With HSE06 + SOC, we obtain for Ge/Al0.6875Ga0.3125P0.875Sb0.125 on Ge(110) a valence band offset (Ge relative to Al0.6875Ga0.3125P0.875Sb0.125) of 1.045 eV, a calculated energy gap of Ge of 0.716 eV and a calculated energy gap of Al0.6875Ga0.3125P0.875Sb0.125 of 1.701 eV.
With a dielectric-dependent hybrid + SOC, we obtain for the CaSnxGe1−xO3 (x = 0.75)/lead titanate heterojunction on a (001) SrTiO3 substrate a valence band offset (CaSn0.75Ge0.25O3 relative to PbTiO3) of -1.735 eV, a calculated energy gap of CaSn0.75Ge0.25O3 of 4.736 eV and a calculated energy gap of PbTiO3 of 2.410 eV.
With HSE06 + SOC, we obtain for Cd0.125Zn0.875O/Mg0.0625Zn0.9375O on Cd0.125Zn0.875O(0001) (remark: this method failed a lab check: barrier for holes) a valence band offset (Cd0.125Zn0.875O relative to Mg0.0625Zn0.9375O) of 0.115 eV.
With a dielectric-dependent hybrid + SOC, we obtain for the bismuth scandate/PbZrxSn1−xO3 (x = 0.25) heterojunction on a (001) KTaO3 substrate a valence band offset (BiScO3 relative to PbZr0.25Sn0.75O3) of 0.346 eV, a calculated energy gap of BiScO3 of 3.525 eV and a calculated energy gap of PbZr0.25Sn0.75O3 of 3.321 eV.
With HSE06 + SOC, we obtain for the AlAs1−xPx (x = 0.75)/germanium heterojunction on a (110) Ge substrate a valence band offset (AlAs0.25P0.75 relative to Ge) of -1.476 eV, a calculated energy gap of AlAs0.25P0.75 of 1.984 eV and a calculated energy gap of Ge of 0.716 eV.
With HSE06 + SOC, we obtain for the AlxGa1−xN (x = 0.3125)/AlxGa1−xN (x = 0.8125) heterojunction on a (0001) Al0.8125Ga0.1875N substrate (remark: this method failed a lab check: barrier for holes) a valence band offset (Al0.3125Ga0.6875N relative to Al0.8125Ga0.1875N) of 0.454 eV.
With a dielectric-dependent hybrid + SOC, we obtain for the β-(AlxGa1−x)2O3 (x = 0.375)/β-Al1.25In0.25Ga0.5O3 heterojunction on a (001) β-Al0.75Ga1.25O3 substrate (remark: this method failed a lab check: barrier for holes) a valence band offset (β-Al0.75Ga1.25O3 relative to β-Al1.25In0.25Ga0.5O3) of 0.129 eV.
With HSE06 + SOC, we obtain for the In0.1875Al0.3125Ga0.5As/zinc selenide heterojunction on a (110) Ge substrate a valence band offset (In0.1875Al0.3125Ga0.5As relative to ZnSe) of 0.891 eV, a calculated energy gap of In0.1875Al0.3125Ga0.5As of 1.565 eV and a calculated energy gap of ZnSe of 2.319 eV.